First-principles data

Crystal & Symmetry & System & Method & Remark & E$_{surf}$ [J m-2] \\
\hline
Zr4TaN4 & I4/m & (001) surface & r²SCAN & - & 1.69 \\
Ba$_{3}$Si$_{6}$O$_{12}$N$_{2}$ (0001) & #147 & - & r²SCAN & may be polar & 1.34 \\